First-principles data

crystal; symmetry; case; method; remark; electron effective mass m* [m₀]
C6H2B2Cl2O4; P-1; P = 2 GPa; mTASK; doubtful; 2.30